DFT results

tetragonal Y₂Ni₃RuGe₄ (space group P4̄m2, no. 115) was studied in r2SCAN, where its Y 4d electron count per atom (filled states) equals 2.1, its Y 4d-band center vs. EF (occupied states) equals -2.91 eV, its Ni 3d electron count per atom (filled states) equals 8.9, its Ni 3d-band center vs. EF (occupied states) equals -2.30 eV, its Ru 4d electron count per atom (filled states) equals 7.5 and its Ru 4d-band center vs. EF (occupied states) equals -2.51 eV.
Within r2SCAN, hexagonal La₂Ir₇ (space group P6₃/mmc, no. 194) is found to have a La 5d electron count per atom (filled states) of 2.2, a La 5d-band center vs. EF (occupied states) of -2.92 eV, a La 4f electron count per atom (filled states) of 0.2, a La 4f-band center vs. EF (occupied states) of -1.83 eV, an Ir 5d electron count per atom (filled states) of 7.9 and an Ir 5d-band center vs. EF (occupied states) of -2.94 eV.
Within r2SCAN, tetragonal MgTi₂CoIr₂Ga₂ (space group P4̄m2, no. 115) is found to have a Ga 4s electron count per atom (filled states) of 1.2, a Ga 4s-band center vs. EF (occupied states) of -7.65 eV, a Ga 4p electron count per atom (filled states) of 2.8 and a Ga 4p-band center vs. EF (occupied states) of -3.63 eV.
Within r2SCAN, orthorhombic YAu₂Ga₄ (space group Pnma, no. 62) is found to have a Ga 4p electron count per atom (filled states) of 2.2 and a Ga 4p-band center vs. EF (occupied states) of -3.84 eV.
PrFeSb3 (space group Pbcm) was studied in r2SCAN, where its Sb 5p electron count per atom (filled states) equals 3.5 and its Sb 5p-band center vs. EF (occupied states) equals -2.98 eV.
C6O3N6 (space group P21) was studied in r2SCAN+rVV10, where its C 2p electron count per atom (filled states) equals 2.1, its centre of gravity of the occupied C 2p states with respect to the top of the valence band equals -4.91 eV, its O 2p electron count per atom (filled states) equals 3.9, its centre of gravity of the occupied O 2p states with respect to the top of the valence band equals -4.72 eV, its N 2p electron count per atom (filled states) equals 3.1 and its centre of gravity of the occupied N 2p states with respect to the top of the valence band equals -3.52 eV.
tetragonal Pd₄Ag₃Sn (space group I4/mmm, no. 139) was studied in r2SCAN, where its Sn 5p electron count per atom (filled states) equals 2.6 and its Sn 5p-band center vs. EF (occupied states) equals -4.03 eV.
Within r2SCAN+rVV10, BiGe4Te5 (space group Immm) is found to have a Bi 6s electron count per atom (filled states) of 1.9, a Bi 6s-band center vs. EF (occupied states) of -11.48 eV, a Bi 6p electron count per atom (filled states) of 2.8, a Bi 6p-band center vs. EF (occupied states) of -3.88 eV, a Ge 4s electron count per atom (filled states) of 1.9 and a Ge 4s-band center vs. EF (occupied states) of -7.95 eV.
orthorhombic Ba₂CdBiSb (space group Cmc2₁, no. 36) was studied in r2SCAN+rVV10, where its Ba 5p electron count per atom (filled states) equals 6.0, its centre of gravity of the occupied Ba 5p states with respect to the top of the valence band equals -13.68 eV, its Cd 4d electron count per atom (filled states) equals 10, its centre of gravity of the occupied Cd 4d states with respect to the top of the valence band equals -8.89 eV, its Bi 6s electron count per atom (filled states) equals 1.9 and its centre of gravity of the occupied Bi 6s states with respect to the top of the valence band equals -10.08 eV.
Within r2SCAN+rVV10, C8H18N2O4 (space group C2/m) is found to have a N 2p electron count per atom (filled states) of 3.7 and a centre of gravity of the occupied N 2p states with respect to the top of the valence band of -6.54 eV.
Sc3Ag2In4 (space group C2/m) was studied in r2SCAN, where its In 5p electron count per atom (filled states) equals 2.5 and its In 5p-band center vs. EF (occupied states) equals -2.84 eV.
Within r2SCAN, SrPt4Bi (space group F-43m) is found to have a Pt 5d electron count per atom (filled states) of 9.1, a Pt 5d-band center vs. EF (occupied states) of -3.10 eV, a Bi 6s electron count per atom (filled states) of 1.9, a Bi 6s-band center vs. EF (occupied states) of -11.17 eV, a Bi 6p electron count per atom (filled states) of 3.1 and a Bi 6p-band center vs. EF (occupied states) of -3.80 eV.
tetragonal HfNi₅P (space group P4/mmm, no. 123) was studied in r2SCAN, where its Hf 5d electron count per atom (filled states) equals 3.2, its Hf 5d-band center vs. EF (occupied states) equals -3.47 eV, its Ni 3d electron count per atom (filled states) equals 8.8, its Ni 3d-band center vs. EF (occupied states) equals -2.51 eV, its P 3p electron count per atom (filled states) equals 3.9 and its P 3p-band center vs. EF (occupied states) equals -5.83 eV.
Tl2GeTe3 (space group Pnma) was studied in r2SCAN+rVV10, where its Tl 6s electron count per atom (filled states) equals 1.9, its centre of gravity of the occupied Tl 6s states with respect to the top of the valence band equals -4.99 eV, its Tl 6p electron count per atom (filled states) equals 1.2, its Ge 4s electron count per atom (filled states) equals 1.5, its centre of gravity of the occupied Ge 4s states with respect to the top of the valence band equals -9.20 eV and its Ge 4p electron count per atom (filled states) equals 2.4.
tetragonal HfAgIn₂ (space group P4/mmm, no. 123) was studied in r2SCAN, where its In 5p electron count per atom (filled states) equals 2.3 and its In 5p-band center vs. EF (occupied states) equals -3.57 eV.
triclinic CsIn₂ZrCl₈ (space group P1̄, no. 2) was studied in r2SCAN+rVV10, where its Cl 3p electron count per atom (filled states) equals 5.4 and its Cl 3p-band center vs. EF (occupied states) equals -4.25 eV.